First-principles data

compound	case	method	remark	result
clean AlAs(110)	reaction Mg(C5H5)2(g) → MgC5H5* + C5H5* (dissociative adsorption; MgC5H5 goes to the As atom and C5H5 to the Al atom) at two bonded surface atoms (bare Al and bare As), 1.36 nm² cell	HSE06-D3(BJ)//r2SCAN+rVV10	r2SCAN+rVV10 missed its lab check on barriers; the saddle covers only part of the step	activation energy with respect to the adsorbed reactant 0.07 eV; ΔE‡ measured from the infinitely separated reactants -1.16 eV
H/Ge(001)-(2×1)	reaction H* + H* → H2(g) (recombinative desorption; both atoms leave one Ge atom) with both atoms from the first of two neighbouring top atoms that aren't dimerised (GeH-H and GeH-H), 2.56 nm² simulation cell	r2SCAN+rVV10	this method missed its lab check on barriers	activation barrier 1.66 eV; activation energy of the reverse reaction starting from the adsorbed products 0.64 eV
clean Si(001)-(2×1) with rebonded SB steps	reaction GeH2(g) → GeH2* (addition to dangling bonds; the Ge atom bridges the two sites) at two neighbouring rebonded atoms at a step's foot (bare Si and bare Si), 4.73 nm² simulation cell	r2SCAN+rVV10	this method missed its lab check on barriers; no saddle was found; the steps were kept buckled, though a level form with spins is lower in some methods	reaction barrier referenced to the starting point of the path 0.00 eV
hydroxylated α-cristobalite SiO₂(101) with 4.9 single silanols per nm²	reaction O-SiMe3* + OH → O-SiMe2(OH)* + Me (ligand's substitution by a radical; following O-H* + SiMe3(NMe2) → O-SiMe3* + HNMe2; the grafted Si is bonded to one O of the surface), 1.63 nm² simulation cell	ωB97M-V//r2SCAN+rVV10 with a CCSD(T) cluster correction	not checked against measurements; a barrierless path may exist; other bonds change too	ΔE‡ (from an intermediate) 1.51 eV; ΔE‡ measured from the infinitely separated reactants 0.22 eV; E_b,rev from an intermediate state 2.22 eV
clean Si(001)-2x1, Ge top layer	reaction Si (adatom) + Ge (top layer) → Si (top layer) + Ge (adatom) (an adatom's exchange into the top layer), 2.36 nm² simulation cell	RPBE//r2SCAN+rVV10	not checked against measurements	activation barrier 0.82 eV; backward reaction barrier 0.99 eV
H/Si(001)-(2×1)	reaction Sn (second layer) + Si (top layer) → Sn (top layer) + Si (second layer) (direct exchange between the top two layers; the two bonded atoms swap places directly, with no adatom or vacancy to help), 2.36 nm² simulation cell	HSE06-D3(BJ)//r2SCAN+rVV10 with a ωB97M-V cluster correction	not checked against measurements	activation barrier 3.40 eV; backward reaction barrier 3.31 eV; overall energy barrier (largest rise from any state to a later one) 3.45 eV
otherwise adsorbate-free GaN(10-10) surface	reaction Cl* + H* → HCl(g) (recombinative desorption) at two top atoms that surface each other across a trough (Ga-Cl and N-H), 1.32 nm² simulation cell	r2SCAN+rVV10	this method missed its lab check on barriers; no saddle was found	activation barrier 2.87 eV
N-MoO₂Br* on amorphous Si₃N₄ (4.3 NH₂ nm⁻², 4.3 NH nm⁻²) formed from MoO₂Br₂ and N-H* by HBr elimination	reaction MoO2Br* + H2 → MoHOBr(OH)*, 1.16 nm² periodic slab model	HSE06-D3(BJ)//r2SCAN+rVV10	not checked against measurements; a lower path may exist; its edge-sharing tetrahedra may be unusually reactive; one patch of a glass that a learned potential made; the precursor's own reaction is doubtful; the slab has a lower form	energy barrier with respect to the adsorbed state 2.08 eV; transition-state level, with the zero of energy at the separated reactants 1.95 eV